Simulation summary

* gaseous TeMe2, name: dimethyltellurium: ωB97M-V//ωB97X-D3(BJ) (remark: the ion is at best metastable) tellurium 5p content of the orbital containing the added electron in the relaxed negative ion 48 %, carbon 2p content of the orbital containing the added electron in the relaxed negative ion 35 %, carbon 2s content of the orbital containing the added electron in the relaxed negative ion 7 %, fraction of the excess-electron orbital not spanned by the occupied free-atom shells at the anion equilibrium geometry 8 %, root-mean-square orbital radius r_rms of the excess electron (relaxed anion) 2.5 Å